Computed values

Within HSE, Sn3SiO8 [#121] is found to have an average volume per atom of 10.5 Å3/atom.
Within rev-vdW-DF2, WTa3Te8 [#187] (pressurized to 2 GPa) is found to have an average volume per atom of 25.3 Å3/atom.